Simulation summary

1. Ba2Au2Ag2SnGe3 [C2]: PET-OMat-S (machine-learned potential) bulk modulus B0 56 GPa
2. Sc2HfCu [P4/mmm]: HSE12s+SOC bulk modulus B0 81 GPa
3. NaAgH3 [I4/mmm]: PET-OMat-S (machine-learned potential) bulk modulus B0 58 GPa
4. Ti2CuIn [P4/mmm]: HSE12s bulk modulus B0 103 GPa
5. Pt4Pd3Si [I4/mmm]: DFT (PBEsol) bulk modulus B0 246 GPa
6. ordered Sc0.25In0.25Al0.5N [P2/m]: DFT (r2SCAN) bulk modulus B0 231 GPa
7. Ni6Zn2N [Fm-3m]: DFT (PBEsol) bulk modulus B0 210 GPa
8. CaGeF6 [Fm-3m]: PET-MAD-S 1.6+D3(BJ) (machine-learned potential) bulk modulus B0 66 GPa
9. Na3ScO3 [Pm-3m]: DFT (PBEsol) bulk modulus B0 99 GPa
10. SrYB2O6 [R-3]: MACE-MPA-0 (machine-learned potential) bulk modulus B0 76 GPa
11. Ac2YTl3Te6 [C2/m]: PET-MAD-S 1.6 (machine-learned potential) bulk modulus B0 27 GPa
12. MoIr2Al [P4/mmm]: DFT (PBEsol) bulk modulus B0 290 GPa
13. Na5Al2 [R-3m]: hybrid DFT (HSE06) bulk modulus B0 17 GPa
14. Ga2SnTe [I-42d]: GAM bulk modulus B0 28 GPa
15. ordered Sr1.5Ca0.5Zn [P4/mmm]: DFT (PBEsol) bulk modulus B0 22 GPa
16. TiNbAl4 [F-43m]: PET-MAD-S 1.6 (machine-learned potential) bulk modulus B0 130 GPa
17. AgInSn [Ima2]: PET-OMat-S (machine-learned potential) bulk modulus B0 50 GPa
18. PbMg3Se2Te2 [Amm2]: DFT (PBEsol) bulk modulus B0 37 GPa
19. KNa2P [Fm-3m]: HSE12 bulk modulus B0 26 GPa
20. Mg4HgSeTe4 [Imm2]: PET-OMAD-S (machine-learned potential) bulk modulus B0 36 GPa
21. SrCaMgAsBi [Cmc21]: DFT (r2SCAN) bulk modulus B0 39 GPa
22. TiIrPtCo [Pmmm]: DFT (PBEsol) bulk modulus B0 279 GPa
23. Ga4CO4 [I-4]: SevenNet-l3i5+D3(BJ) (machine-learned potential) bulk modulus B0 103 GPa
24. NbCu2 [I4/mmm]: PET-OMat-S (machine-learned potential) bulk modulus B0 150 GPa
25. Ti5Cu [Cmmm]: hybrid DFT (HSE06) bulk modulus B0 121 GPa
26. BaAgIn6 [P4/mmm]: DFT (PBEsol) bulk modulus B0 46 GPa
27. ordered Cs0.25Rb0.25K0.5O [C2]: DFT (PBEsol) bulk modulus B0 30 GPa
28. Pd3Cd2 [I4/mmm]: PET-OMat-S (machine-learned potential) bulk modulus B0 120 GPa
29. ordered RuGe0.5Sn0.5 [P4/mmm]: DFT (PBEsol) bulk modulus B0 213 GPa
30. Ag2CdSiSeTe3 [Cm]: PET-OMat-S (machine-learned potential) bulk modulus B0 40 GPa
31. CaMg5Se6 [C2/m]: SevenNet-l3i5+D3(BJ) (machine-learned potential) bulk modulus B0 64 GPa
32. LiZrBi [P4/nmm]: DFT (r2SCAN) bulk modulus B0 36 GPa